Computed values

1. Si, interstitial Cu adjacent to a substitutional B impurity, defect charge 0, point group C3v: HSE06 at r2SCAN's lattice (remark: further local modes may be missing) minimum B-Si bond distance at the defect in the 64-site cell with one k-point 2.073 angstrom
2. zinc-blende Si0.5Ge0.5, interstitial B, atomically ordered alloy, C_3v-symmetric defect with q = +1: RPBE at r2SCAN's lattice (remark: the structure may be metastable in r2SCAN; further local modes may be missing) defect bond length d_B-Si from a single-k-point calculation in the 64-site supercell 2.042 angstrom